Calculated properties

crystal; space group; system; lab value; theory; remark; result
Hf3Rh2NiGa3 intermetallic; P-62m, no. 189; (10-10) face, 18.4 Å thick film; -; r2SCAN; -; surface energy 2.20 J/m2
ordered HfS1.5Se0.5; Pm, no. 6; 2D sheet, 1L; -; r²SCAN+D3(BJ); -; cleavage energy 0.32 J/m2
Hf2TiS5Se; Cm; sheet, 2 layers; -; SCAN+rVV10; -; ionization energy 6.27 eV
Ba2Ca2P2O; I4/mmm, no. 139; -; -; PBEsol; -; mean electron mass 0.16 m_e
Ti2InN (titanium indium nitride); P63/mmc, no. 194; (11-20) face, 7.6 Å thick film; -; r²SCAN+SOC; -; density of states within about 0.2 eV of the Fermi level 0.607 states/eV per atom
neodymium oxybromide (NdOBr); P4/nmm, no. 129; -; a = 4.017 Å (PbFCl type); rev-vdW-DF2; -; "lattice constant a 4.017 Å; lattice constant c 7.443 Å; density 6.639 g/cm³; mean distance to the nearest neighbour 2.618 Å; mean distance from Br to its 17 nearest neighbours 3.521 Å"
Mg2YSnN (magnesium yttrium tin nitride); P4/mmm, no. 123; neutral Mg interstitial (Mg_i), supercell size: 30 atoms; -; HSEsol; -; density of states within about 0.4 eV of the Fermi level 0.185 states/eV per atom
TiSnPt2Se8 (titanium tin platinum selenide); C2/m, no. 12; neutral Pt on the Se site (Pt_Se) (site 3 of 4), relative to the pure elements, supercell of 24 atoms; -; rev-vdW-DF2; doubtful: it includes the strain energy of another functional's geometry; defect formation energy 1.12 eV
PtSeTe; C2/m, no. 12; -; -; PBEsol; -; "lattice constant a 12.18 Å; lattice constant b 3.898 Å; lattice constant c 6.742 Å; density 9.859 g/cm³; mean distance to the nearest neighbour 2.577 Å; β of the conventional cell 122.3 °"
HfTiZr4Ga4 intermetallic; P4/m, no. 83; -; -; PBEsol; -; net moment 0.13 μB/atom
Mg2Pd3Si (magnesium palladium silicide); R-3m, no. 166; -; -; r2SCAN; -; density of states within about 0.4 eV of the Fermi level 0.241 states/eV per atom
SrAu2Al2 intermetallic; -; (100)-cut slab, roughly 9 angstroms thick, using the ordered phase's crystallographic axes, outermost aluminum atoms replaced by gallium; -; PBEsol; -; density of states within about 0.2 eV of the Fermi level 0.619 states/eV per atom
Sc7Rh2Se2; Imm2; -; -; HISS; -; density of states within about 0.4 eV of the Fermi level 0.422 states/eV per atom
Y2Ir4NiGa3 intermetallic; C222, no. 21; Fe atom occupying an Ir lattice site (Fe_Ir) (site 1 of 3), 1-in-12 replacement; -; PET-OMat-S (machine-learned potential); -; substitution energy 0.78 eV
TiHf4NbC6 (titanium hafnium niobium carbide); P3m1, no. 156; vanadium atom occupying a Hf lattice site (site 1 of 4), 1-in-16 replacement; -; r2SCAN; -; density of states within about 0.4 eV of the Fermi level 0.204 states/eV per atom
Zr4ZnN3; P63/mmc; Ni substituting for Zn, 1 in 6; -; r2SCAN; -; density of states within about 0.4 eV of the Fermi level 0.410 states/eV per atom
Sn3Ge2Si2; P1, no. 1; neutral Sn vacancy defect (Vac_Sn) (next to 1 Ge and 3 Sn), relative to the pure elements, supercell of 28 atoms; -; LDA; doubtful: it includes the strain energy of another functional's geometry; defect formation energy 2.02 eV
Zr5Zn intermetallic; P4/mmm, no. 123; (110) face, 8.9 Å thick film; -; HSE06; -; work function 3.95 eV
Mg5Ni intermetallic; P4/mmm, no. 123; (110) face, 4.4 Å thick film; -; PBEsol; -; density of states within about 0.2 eV of the Fermi level 0.602 states/eV per atom
SrPS3; P21/c, no. 14; Sn atom occupying a P lattice site (Sn_P), 25% Sn substitution; -; PBEsol; doubtful; "net spin moment of the cell 0.227 μB; largest spin moment on one atom 0.021 μB"
HfTaSnSe6 (hafnium tantalum tin selenide); Cm, no. 8; neutral Se vacancy defect (Vac_Se) (next to 2 Hf and 1 Ta), relative to the pure elements, supercell of 27 atoms; -; BEEF-vdW; doubtful: it includes the strain energy of another functional's geometry; defect formation energy 1.92 eV
ordered Si1.5Ge0.5C(100) surface; Pmn21, no. 31; 4.7 Å thick film; -; PBEsol; -; density of states within about 0.2 eV of the Fermi level 0.336 states/eV per atom
Rh6SnPb intermetallic; Cmmm, no. 65; -; -; SOGGA; -; computed band gap 0.00 eV
Cu7Zn2Ga2 intermetallic; Imm2, no. 44; (010) face, 10.8 Å thick film; -; MS-B86bl; doubtful: it includes the strain energy of another functional's geometry; surface energy 1.26 J/m2
Ti5Ge; Cmmm; -; -; LDA+SOC; -; density of states within about 0.2 eV of the Fermi level 1.149 states/eV per atom
α-tantalum hemicarbide; -; Zn atom occupying a Ta lattice site (Zn_Ta), 1-in-18 replacement; -; r2SCAN; -; "lattice constant a 3.107 Å; lattice constant c 4.938 Å; mean distance from the doped site to its 3 nearest neighbours 2.401 Å; change in volume per atom -0.292 %"
Heusler Co2FeSi; -; Zr atom occupying a Co lattice site (Zr_Co), 1-in-16 replacement; -; r2SCAN; -; "lattice constant a 5.659 Å; mean distance from the doped site to its 8 nearest neighbours 2.570 Å; change in volume per atom 3.206 %"
SnSi3C2Ge2; C2, no. 5; neutral Sn vacancy defect (Vac_Sn), relative to the pure elements, supercell of 32 atoms; -; HSE06; doubtful: it includes the strain energy of another functional's geometry; defect formation energy 2.68 eV
SrCaAuP (strontium calcium gold phosphide); Cm, no. 8; -; -; PBEsol; doubtful; mean electron mass 0.45 m_e
NaTaN2; I-42d; -; -; HSE06; -; energy of formation -0.94 eV/atom
Ca3InN3 (calcium indium nitride); P63/m, no. 176; (0001) face, 10.0 Å thick film; -; rMS-RPBEl; -; computed band gap 1.06 eV
Ti4TaC4 (titanium tantalum carbide); I4/m, no. 87; neutral Ta vacancy defect (Vac_Ta), supercell size: 36 atoms; -; r2SCAN; -; density of states within about 0.4 eV of the Fermi level 0.350 states/eV per atom